Computed values

Co2Pt3Cu (space group P4/mmm), (101) face, 5.2 Å slab by SevenNet-0 (machine-learned potential) -> surface energy σ 1.9 J m-2
Co4PtNi8 (space group C2/m), (001) face, 10.2 Å slab by EAM (force field) -> surface energy σ 2.3 J m-2